Computed values

sinoite (Si2N2O), S substitutional on N (S_N), substitution level 1/12 by MACE-MPA-0+D3(BJ) (machine-learned potential) → ΔE_sub 3.28 eV
triclinic Si (space group P-1), B substitutional (B_Si) (site 2 of 4), substitution level 1/32 by SCAN (remark: doubtful: it includes the strain energy of another functional's geometry) → ΔE_sub 1.27 eV
monoclinic ZrSnS2Se2 (space group Pm), As substitutional on Se (As_Se) (next to 2 Sn and 1 Zr), substitution level 1/8 by DFT-PBE (remark: doubtful: it includes the strain energy of another functional's geometry) → ΔE_sub 1.45 eV
RbLiS (space group P4/nmm), Sb substituting for S, 1 in 8 by PET-OMat-S (machine-learned potential) → ΔE_sub 3.24 eV